Computed values

Ru(0001) surface with a 1/4 ML p(2×2) oxygen adlayer in hcp hollow sites, intact adsorbed SiH2I2, coverage 0.99 per nm² | r2SCAN on r2SCAN+rVV10 geometries (remark: at best metastable, as a reacted form is lower) | work function (WF) of the surface with the adsorbed species: 5.81 eV
uncovered (110) face of molybdenum, intact adsorbed Mo(CO)6, coverage 0.89 per nm² | r2SCAN on r2SCAN+rVV10 geometries (remark: partly dissociated, with a bond stretched by over 18%) | work function (WF) of the surface with the adsorbed species: 5.05 eV